First-principles data

DyNi₂Ge₂ [I4/mmm, no. 139], (1 0 0) face, 8.1 Å slab / r2SCAN meta-GGA / spin polarization ratio near the Fermi energy -37.85 % / highest spin moment of any atom 4.747 μ_B
scandium indium sulfide ScInS<sub>2</sub> [P6<sub>3</sub>/mmc, no. 194], (11-20)-oriented surface, 9.2 Å film / HSEsol / IP 4.51 eV
zinc cadmium oxide Zn<sub>2</sub>CdO<sub>3</sub> [Cmc2<sub>1</sub>, no. 36] / GGA-PBEsol / volume per atom 13.0 A^3/atom
Ti<sub>4</sub>C<sub>2</sub>AsP(11-20) slab [P-6m2, no. 187], 4.7 Å film / v2-sregTM / E<sub>vac</sub> − E<sub>F</sub> 4.14 eV
Sc4Ni6SiGe [P-3m1] / PET-OMat-S (machine-learned potential) / G<sub>H</sub> 70.99 GPa / Young's modulus E in the Hill approximation 181.2 GPa / highest Γ-point phonon frequency of the simulation cell 367.6 cm-1 / energy relative to the composition-weighted average of Sc<sub>2</sub>Ni<sub>3</sub>Si and Sc<sub>2</sub>Ni<sub>3</sub>Ge in their P63/mmc forms -0.918 meV atom⁻¹ / ν<sub>VRH</sub> 0.276 / polycrystalline longitudinal sound velocity 6.071 km s⁻¹
lead zinc sulfide Pb<sub>3</sub>Zn<sub>2</sub>S<sub>5</sub> [Cm, no. 8], neutral missing Pb atom (v<sub>Pb</sub>) (site 3 of 3), 30-atom cell, from the pure elements / r2SCAN+SOC (remark: doubtful: it includes the strain energy of another functional's geometry) / defect formation energy 2.44 eV
Ti<sub>2</sub>WCu intermetallic [P4/mmm, no. 123] / EAM (force field) (remark: doubtful: it relaxed to a cell whose proportions differ from the given one's by over 8%) / volume per atom 15.8 A^3/atom
dysprosium nickel antimonide DyNiSb<sub>2</sub> [P4/nmm, no. 129] / HISS / calculated E<sub>gap</sub> 0.00 eV
ordered BaIn<sub>2.5</sub>Al<sub>1.5</sub> [P-4m2, no. 115] / r2SCAN meta-GGA / DOS near E<sub>F</sub> (about ±0.4 eV) 0.270 states/eV per atom
Hf3S5Te [P31m], neutral S-on-Te antisite, 54-atom cell, from the pure elements / r2SCAN+D3(BJ) / defect formation energy -1.41 eV
Sc<sub>2</sub>Fe<sub>3</sub>Cu intermetallic [P6<sub>3</sub>/mmc, no. 194], (10-10)-oriented surface, 8.3 Å film / r2SCAN meta-GGA / net magnetization 1.07 μB/atom
Ti<sub>4</sub>BN<sub>2</sub> [Cmcm, no. 63], neutral missing N atom (v<sub>N</sub>), 42-atom cell, from the pure elements / GGA-PBEsol / defect formation energy 4.36 eV
Mg8YAg4 [C2/m], neutral Mg-on-Ag antisite, 26-atom cell, from the pure elements / SevenNet-0 (machine-learned potential) / defect formation energy 0.53 eV
TiNbWAl intermetallic [F-43m, no. 216], neutral antisite W on the Ti sublattice (W<sub>Ti</sub>), 32-atom cell / HISS / DOS near E<sub>F</sub> (about ±0.4 eV) 0.481 states/eV per atom
KSb<sub>2</sub>Se<sub>4</sub> [P-1, no. 2], neutral antisite Se on the Sb sublattice (Se<sub>Sb</sub>) (5-fold site), 28-atom cell, from the pure elements / HSE06 hybrid DFT (remark: doubtful: it includes the strain energy of another functional's geometry) / defect formation energy 1.81 eV
Pd<sub>8</sub>As<sub>2</sub>P [P-1, no. 2] / r2SCAN meta-GGA / DOS near E<sub>F</sub> (about ±0.4 eV) 0.331 states/eV per atom
PdAu<sub>8</sub> intermetallic, film with its surfaces parallel to the (110) planes, about 12 Å thick ({100} on the underlying cubic axes) / GGA-PBEsol / E<sub>vac</sub> − E<sub>F</sub> 5.26 eV
Hf<sub>2</sub>AgCu intermetallic [P4mm, no. 99], Zn substituting for Ag (Zn<sub>Ag</sub>), 1 in 8 / DFT-LDA (remark: doubtful: it includes the strain energy of another functional's geometry) / energy of substitution 0.04 eV
SrScIn intermetallic, film with its surfaces parallel to the (100) planes, about 7 Å thick (on the ordered crystal's own axes), with Mg for the outermost In / HSE06 hybrid DFT / E<sub>vac</sub> − E<sub>F</sub> 2.90 eV
SrO4Cl2, sheet / SCAN / IP 5.02 eV
MnI4 [P-1], Re substituting for Mn, 1 in 6 / HSE06 hybrid DFT (remark: doubtful: the run may have ended in a false, metastable or unconverged electronic or spin state) / calculated largest spacing between adjacent energy levels near the Fermi level 0.212 eV / calculated E<sub>LUMO</sub> − E<sub>HOMO</sub> 0.212 eV / net spin magnetic moment per cell 16 μ_B / highest spin moment of any atom 4.112 μ_B
rock-salt SrO [Fm-3m], Ir substituting for Sr, 1 in 27 / r2SCAN meta-GGA / net spin magnetic moment per cell 1 μ_B / highest spin moment of any atom 0.833 μ_B
yttrium niobium selenide YNbSe<sub>4</sub> [I4<sub>1</sub>/a, no. 88] / GGA-PBEsol (remark: doubtful) / hole effective mass (harmonic mean over directions) 0.679 m_e
BaVS<sub>2</sub>O<sub>8</sub> [R-3, no. 148], neutral missing O atom (Va<sub>O</sub>) (3-fold site), 36-atom cell / r2SCAN0 / calculated largest spacing between adjacent energy levels near the Fermi level 5.527 eV / calculated E<sub>LUMO</sub> − E<sub>HOMO</sub> 5.527 eV / net spin magnetic moment per cell 9 μ_B / highest spin moment of any atom 2.485 μ_B
Mg2Cd3STe4 [R3m] / GGA-PBEsol (remark: without LO-TO splitting) / highest Γ-point phonon frequency 290 cm-1
MnFeAl<sub>12</sub> intermetallic [Amm2, no. 38], neutral H interstitial (H<sub>i</sub>), 28-atom cell / rev-vdW-DF2 / DOS near E<sub>F</sub> (about ±0.4 eV) 0.310 states/eV per atom
niobium cobalt phosphide NbCoP [P31m, no. 157], neutral missing P atom (v<sub>P</sub>) (9-fold site), 27-atom cell / MS-PBEl / DOS near E<sub>F</sub> (about ±0.4 eV) 0.645 states/eV per atom
Pt8In2P [P4/mmm] / mBEEF / DOS near E<sub>F</sub> (about ±0.4 eV) 0.439 states/eV per atom
calcium nickel oxide Ca<sub>2</sub>Ni<sub>3</sub>O<sub>8</sub> [C2/m, no. 12], (110)-oriented surface, 10.0 Å film / r2SCAN+rVV10 / E<sub>surf</sub> 1.42 J m-2
CdInPSe [R3m] / GGA-PBEsol / volume per atom 26.7 A^3/atom
Ti<sub>2</sub>WCu<sub>4</sub>Al intermetallic [P2<sub>1</sub>/m, no. 11], (010)-oriented surface, 8.4 Å film / GGA-PBEsol / calculated E<sub>gap</sub> 0.00 eV
Pt<sub>4</sub>Se<sub>3</sub>SO<sub>16</sub> [Imm2, no. 44] / r2SCAN meta-GGA / electron effective mass 0.54 m_e